[DFT-LDA] ordered In0.5Ga0.5Se0.5Te0.5 (P3m1), neutral antisite indium on the gallium sublattice (In_Ga) (site 3 of 3), 36-atom cell, chemical potentials of the pure elements (remark: doubtful: it includes the strain energy of another functional's geometry): formation enthalpy = -0.2 eV
[rVV10] ordered TiMoS2.5Te1.5 (P3m1), neutral sulfur monovacancy (V_S) (site 4 of 5), 36-atom cell, chemical potentials of the pure elements: formation enthalpy = 3.1 eV
[HSE] Cu11Ga3 (Pm), neutral copper monovacancy (V_Cu) (site 4 of 6), gallium-rich, 28 atoms/cell (remark: doubtful: it includes the strain energy of another functional's geometry): formation enthalpy = 0.6 eV
[r²SCAN] HfTi3N (Pmn21), neutral nitrogen monovacancy (V_N), 30-atom cell, chemical potentials of the pure elements: formation enthalpy = 4.5 eV
[GGA-PBEsol] MnNi2Al4 (R-3m), neutral nickel monovacancy (V_Ni), 28-atom cell, chemical potentials of the pure elements: formation enthalpy = 2.2 eV
[r2SCAN+SOC] Sr5Al6 (P-6m2), neutral strontium monovacancy (V_Sr) (14-fold site), aluminum-rich, 33 atoms/cell (remark: doubtful: it includes the strain energy of another functional's geometry): formation enthalpy = 1.0 eV
[r2SCAN+rVV10] CrRh4Ga3 (R-3m), neutral Ga vacancy (14-fold site), 32-atom cell, from the pure elements: formation enthalpy = 2.7 eV
[HSE] ordered Hg0.5Zn0.5Se (P1), neutral antisite zinc on the mercury sublattice (Zn_Hg) (site 1 of 2), 32-atom cell, chemical potentials of the pure elements (remark: doubtful: it includes the strain energy of another functional's geometry): formation enthalpy = -1.1 eV